Compound  Symmetry  Theory  Remark  Result
lithium niobate-type ZnGeO3  -  AFQMC on cohesion (against r²SCAN)  -  cohesive energy correction ΔE_coh from AFQMC 0.01 eV atom⁻¹
rhombohedral CoF4  #166  r²SCAN+U  the magnetic order is undecided  net magnetization 0.20 μ_B/atom